First-principles data

compound  space group  case  method  result
Sc2Rh4ZnAl  R-3m  cell parameters taken from Sc2Rh4ZnSn  PBEsol  C33 232.7 GPa; C44 65.81 GPa; Poisson's ratio (Hill) 0.294; longitudinal sound speed in the polycrystalline material 5.329 km/s; transverse sound velocity v_t of the polycrystalline aggregate 2.878 km/s; elastic-constant Debye temperature T_D 385.6 K
K5AgAs2  R-3m  on the lattice of Rb5AgAs2  PBEsol  C33 32.57 GPa; C44 2.60 GPa; Poisson's ratio (Hill) 0.310; longitudinal sound speed in the polycrystalline material 2.587 km/s; transverse sound velocity v_t of the polycrystalline aggregate 1.357 km/s; elastic-constant Debye temperature T_D 137.8 K
SbGaN2  P-3m1  -  PBEsol  C33 16.33 GPa; C44 0.74 GPa; Poisson's ratio (Hill) 0.314
YNiAl4Sn2  R-3m  -  PBEsol  C33 126.5 GPa; C44 47.68 GPa; Poisson's ratio (Hill) 0.276; longitudinal sound speed in the polycrystalline material 5.238 km/s; transverse sound velocity v_t of the polycrystalline aggregate 2.915 km/s; elastic-constant Debye temperature T_D 352.4 K
Hf4Mo  R-3m  cell parameters taken from Ta4Mo  HSE06  C33 407.5 GPa; C44 71.13 GPa; Poisson's ratio (Hill) 0.338; longitudinal sound speed in the polycrystalline material 4.616 km/s; transverse sound velocity v_t of the polycrystalline aggregate 2.281 km/s; elastic-constant Debye temperature T_D 293.9 K
ScTiSnN  P-3m1  -  PBEsol  C33 257.5 GPa; C44 85.39 GPa; Poisson's ratio (Hill) 0.233; longitudinal sound speed in the polycrystalline material 6.366 km/s; transverse sound velocity v_t of the polycrystalline aggregate 3.757 km/s; elastic-constant Debye temperature T_D 499.4 K
CaNiN  P4_2/mmc  -  r2SCAN  C33 148.8 GPa; C44 45.39 GPa; Poisson's ratio (Hill) 0.284; longitudinal sound speed in the polycrystalline material 6.762 km/s; transverse sound velocity v_t of the polycrystalline aggregate 3.713 km/s; elastic-constant Debye temperature T_D 504.2 K
COTe  R3m  -  rVV10  C33 43.46 GPa; C44 3.54 GPa; Poisson's ratio (Hill) 0.265
VPO5  P4/nmm  initialized in the P4/nmm phase  BEEF-vdW  C33 28.19 GPa; C44 9.99 GPa; Poisson's ratio (Hill) 0.257; longitudinal sound speed in the polycrystalline material 5.619 km/s; transverse sound velocity v_t of the polycrystalline aggregate 3.212 km/s; elastic-constant Debye temperature T_D 454.9 K
Mo3AlC2 MAX phase  -  -  PBEsol  C33 376.5 GPa; C44 120.3 GPa; Poisson's ratio (Hill) 0.289; longitudinal sound speed in the polycrystalline material 7.051 km/s; transverse sound velocity v_t of the polycrystalline aggregate 3.838 km/s; elastic-constant Debye temperature T_D 553.3 K
RbAgC2  P4_2/mmc  -  PBEsol  C33 12.11 GPa; C44 2.23 GPa; Poisson's ratio (Hill) 0.294
Sc4RuCo  I422  at a pressure of 4 GPa  HSEsol  C33 223.7 GPa; C44 3.42 GPa; Poisson's ratio (Hill) 0.415; longitudinal sound speed in the polycrystalline material 5.270 km/s; transverse sound velocity v_t of the polycrystalline aggregate 2.004 km/s; elastic-constant Debye temperature T_D 258.2 K
Ca2PdAu3Al2  P3m1  -  PBEsol  C33 73.40 GPa; C44 36.61 GPa; Poisson's ratio (Hill) 0.304; longitudinal sound speed in the polycrystalline material 3.616 km/s; transverse sound velocity v_t of the polycrystalline aggregate 1.917 km/s; elastic-constant Debye temperature T_D 235.8 K
Nb4Cu3  P6/mmm  -  HISS  C33 345.6 GPa; C44 68.36 GPa; Poisson's ratio (Hill) 0.326; longitudinal sound speed in the polycrystalline material 5.553 km/s; transverse sound velocity v_t of the polycrystalline aggregate 2.822 km/s; elastic-constant Debye temperature T_D 379.9 K
Mg4Au3Sb  I4/mmm  -  r2SCAN  C33 108.7 GPa; C44 33.78 GPa; Poisson's ratio (Hill) 0.344; longitudinal sound speed in the polycrystalline material 3.515 km/s; transverse sound velocity v_t of the polycrystalline aggregate 1.716 km/s; elastic-constant Debye temperature T_D 215.0 K
BaHgP  P6_3/mmc  -  LDA  C33 80.11 GPa; C44 37.60 GPa; Poisson's ratio (Hill) 0.334; longitudinal sound speed in the polycrystalline material 3.440 km/s; transverse sound velocity v_t of the polycrystalline aggregate 1.718 km/s; elastic-constant Debye temperature T_D 194.7 K
CaPbTi2O6  P4mm  -  PBEsol  C33 67.84 GPa; C44 41.76 GPa; Poisson's ratio (Hill) 0.281; longitudinal sound speed in the polycrystalline material 5.189 km/s; transverse sound velocity v_t of the polycrystalline aggregate 2.862 km/s; elastic-constant Debye temperature T_D 413.9 K
ScSiSe3  P-31m  -  rVV10  C33 37.06 GPa; C44 8.38 GPa; Poisson's ratio (Hill) 0.260
V4C3  R-3m  -  PBEsol  C33 514.8 GPa; C44 123.6 GPa; Poisson's ratio (Hill) 0.253; longitudinal sound speed in the polycrystalline material 9.098 km/s; transverse sound velocity v_t of the polycrystalline aggregate 5.230 km/s; elastic-constant Debye temperature T_D 815.6 K
Mg5RhZn  P4/mmm  -  AM05  C33 73.06 GPa; C44 36.62 GPa; Poisson's ratio (Hill) 0.287; longitudinal sound speed in the polycrystalline material 5.205 km/s; transverse sound velocity v_t of the polycrystalline aggregate 2.846 km/s; elastic-constant Debye temperature T_D 350.4 K
IrTi4Al5  P4/mmm  -  HSE06  C33 184.2 GPa; C44 123.2 GPa; Poisson's ratio (Hill) 0.236; longitudinal sound speed in the polycrystalline material 6.744 km/s; transverse sound velocity v_t of the polycrystalline aggregate 3.964 km/s; elastic-constant Debye temperature T_D 523.2 K
Ba2GaAgO4  P4/mmm  cell parameters taken from Ba2ScAgO4  HSE06  C33 123.4 GPa; C44 22.85 GPa; Poisson's ratio (Hill) 0.281; longitudinal sound speed in the polycrystalline material 4.161 km/s; transverse sound velocity v_t of the polycrystalline aggregate 2.295 km/s; elastic-constant Debye temperature T_D 291.0 K
BaPt2Si  P6_3/mmc  -  r2SCAN  C33 116.8 GPa; C44 19.24 GPa; Poisson's ratio (Hill) 0.367; longitudinal sound speed in the polycrystalline material 3.476 km/s; transverse sound velocity v_t of the polycrystalline aggregate 1.592 km/s; elastic-constant Debye temperature T_D 188.5 K
BaNbB4  P6/mmm  -  PBEsol  C33 323.9 GPa; C44 133.6 GPa; Poisson's ratio (Hill) 0.151; longitudinal sound speed in the polycrystalline material 7.633 km/s; transverse sound velocity v_t of the polycrystalline aggregate 4.893 km/s; elastic-constant Debye temperature T_D 706.9 K